Calculated properties

Task: estimate the DFT-r2SCAN result for a neutral Au-site vacancy (V$_\text{Au}$) in SnAu$_{2}$Sb$_{2}$ [R$\bar{3}$m] (35-atom cell).
Answer: mean radial shift ⟨Δr⟩ of the defect's first neighbours (negative if inward) 0.113 Å and maximum host-atom displacement 0.183 Å

Task: estimate the DFT-PBEsol result for GaRu$_{2}$Sc$_{3}$ [P4/mmm].
Answer: mean atomic volume 16.7 Å³ per atom

Q: What does DFT (LDA) give for In substituting for Si in BaSiSe3 [C2/m] (1 in 8) (remark: doubtful: it includes the strain energy of another functional's geometry)?
A: The ΔE$_{sub}$ is 1.32 eV.

Task: estimate the MACE-MPA-0 (machine-learned potential) result for Ni2Cu3In5 [Cm].
Answer: Debye temperature from elastic wave velocities 253.5 K